transition-state theory on rev-vdW-DF2//r2SCAN+rVV10 gives the reaction O-Si(OMe)3* + H2O → O-Si(OH)(OMe)2* + MeOH (co-reactant's ligand exchange; following O-H* + Si(OMe)4 → O-Si(OMe)3* + MeOH; the grafted Si is bonded to one O of the surface) on α-cristobalite SiO$_2$(101) surface with 4.9 single silanol groups/nm² (A$_{cell}$ = 1.63 nm²) (remark: r2SCAN+rVV10 missed its lab check on barriers; a higher saddle may lie on the way) a lg(k/s⁻¹) for passage over the barrier from the adsorbed state at 300 °C of 1.7 and a lg(k/s⁻¹) for passage over the barrier from the adsorbed state at 400 °C of 3.0.